| Compound | Symmetry | System | Method | Smallest HSE06 direct gap between the first and second conduction bands near the band edge (up to 5 eV) [eV] |
|---|---|---|---|---|
| GaAlSb2 | R3m | carriers: electrons | HSE06 | 0.95 |
| ZnV2O6 | C2/m | - | HSE06 | 0.07 |
| TlSrVO4 | P212121 | - | HSE06 | 0.02 |
| cubic pyrochlore Y2Ge2O7 | - | - | HSE06 | 1.52 |